Y5Ir3 [P63/mcm] was studied in BEEF-vdW, where its mean density of states in a window of roughly ±0.4 eV centred on E$_F$ equals 0.719 states/eV per atom. Within HSE06, O on the B site (O$_{B}$) in SrRh$_2$B$_2$ [No. 70] (site fraction 1/12) is found to have a mean density of states in a window of roughly ±0.4 eV centred on E$_F$ of 0.188 states/eV per atom. A neutral O interstitial in TaW4N5 [Cm] (30-atom cell) was studied in HSE06, where its mean density of states in a window of roughly ±0.4 eV centred on E$_F$ equals 0.294 states/eV per atom. Within rev-vdW-DF2, a neutral Ir monovacancy (V$_{Ir}$) (next to 2 Ga and 10 Ir) in Ir$_2$Ga [No. 10] (24 atoms per supercell) is found to have a mean density of states in a window of roughly ±0.4 eV centred on E$_F$ of 0.639 states/eV per atom. P substituting for C (next to 6 Zr) in HfZr3C4 [R-3m] (1 in 16) was studied in rev-vdW-DF2, where its mean density of states in a window of roughly ±0.4 eV centred on E$_F$ equals 0.167 states/eV per atom. B substituting for O (5-fold site) in Ca5Ir3O12 [P-62m] (1 in 24) was studied in HSE06 (remark: doubtful: the average over energy may be far from the value at the Fermi level itself, and can even change the other way), where its mean density of states in a window of roughly ±0.4 eV centred on E$_F$ equals 0.229 states/eV per atom. Within HSE06, Co on the Pt site (Co$_{Pt}$) (10-fold site) in MoPt$_2$Si$_3$ [No. 26] (site fraction 1/8) is found to have a mean density of states in a window of roughly ±0.4 eV centred on E$_F$ of 0.146 states/eV per atom. Pd substituting for Al (next to 6 Al and 6 Co) in Co2Al5 [P63/mmc] (1 in 20) was studied in HSE06, where its mean density of states in a window of roughly ±0.4 eV centred on E$_F$ equals 0.254 states/eV per atom.